{"formula": "Ba3In2O4S2", "sg": "I4/mmm", "case": "(101) surface, 4.2 Å film", "xc": "HISS", "IP [eV]": 5.79}
{"formula": "alpha-uranium(VI) oxide", "sg": "P-3m1", "case": "P at the O position (PO) (2-fold site), 1 of 27 replaced", "xc": "PBEsol", "lattice parameter a [Å]": 3.748, "unit-cell parameter c [Å]": 4.252, "mean dopant–neighbour distance over the 2 closest atoms [Å]": 2.428, "ΔV_atom/V_atom [%]": 2.580}
{"formula": "(001) AgYMg₄ surface", "sg": "Pmma", "case": "7.6 Å thick film", "xc": "PBEsol", "E_vac − E_F [eV]": 3.52}
{"formula": "La₆Te₃SeS₂", "sg": "C2/m", "xc": "EV93", "computed energy gap [eV]": 0.00}
{"formula": "(11-20) HfSc₃C₂Sb₂ surface", "sg": "P3m1", "case": "8.4 Å thick film", "xc": "N12", "E_vac − E_F [eV]": 3.31}
{"formula": "CrCaNaH₆", "sg": "F-43m", "case": "Zn at the Cr position (ZnCr), 1 of 4 replaced", "xc": "PBEsol+DMFT", "largest lasting magnetic moment of any d shell in the paramagnetic regime [μB]": 3.236, "largest instantaneous d-shell magnetic moment [μB]": 3.415}
{"formula": "NbRbOBr₄", "sg": "C2", "case": "Ba at the Rb position (BaRb), 1 of 4 replaced", "xc": "MGGAC", "total spin moment per cell [μB]": 1.014, "highest spin moment of any atom [μB]": 0.418}
{"formula": "(010) AlCa₂GeAs surface", "sg": "P2₁/m", "case": "4.2 Å thick film", "xc": "r²SCAN+rVV10", "E_vac − E_CBM [eV]": 3.00}
{"formula": "Pb₃Sn₄InCo₄", "sg": "Amm2", "xc": "SevenNet-l3i5 (machine-learned potential)", "shear sound speed (polycrystalline) [km s⁻¹]": 1.343, "θ_D^el [K]": 166.9}
{"formula": "(110) AlFe₂ surface", "sg": "I4₁/amd", "case": "5.0 Å thick film", "xc": "MACE-MPA-0 (machine-learned potential)", "surface energy [J/m2]": 2.05}
{"formula": "(001) InCu₂ surface", "sg": "Cmcm", "case": "4.3 Å thick film", "xc": "BEEF-vdW", "remark": "doubtful: it includes the strain energy of another functional's geometry", "surface energy [J/m2]": 0.69}
{"formula": "tetragonal strontium hafnate", "sg": "I4/mcm", "case": "Ta at the Sr position (TaSr), 1 of 8 replaced", "xc": "SCAN+rVV10", "remark": "doubtful: it includes the strain energy of another functional's geometry", "substitution energy E_sub [eV]": 7.89}